Formula & Space group & Case & Method & Remark & Heat of formation [eV per atom] \\
\hline
Mn$_{19}$Fe$_4$C$_6$ & Imm2 & - & DFT-PBE & - & -0.06 \\
Hf$_3$Nb$_3$C$_4$ & P3m1 & - & MACE-MPA-0 (machine-learned potential) & - & -0.57 \\
GeSb2Se4 & I-4m2 & - & DFT-PBEsol & doubtful: it includes the strain energy of another functional's geometry & -0.17 \\
W$_3$Ag & P2/m & - & DFT-PBE & - & 0.47 \\
Li$_4$CaCdGe$_2$ & R$\bar{3}$m & - & DFT-PBE & - & -0.31 \\
InGaN2 & P3m1 & P3m1 order with 38% unlike pairs & BLYP & doubtful: it includes the strain energy of another functional's geometry & -0.13 \\
NbRu & P4/mmm & - & DFT-PBE & doubtful: it includes the strain energy of another functional's geometry & -0.16 \\
BeTe & F-43m & - & DFT-PBE & - & -0.24 \\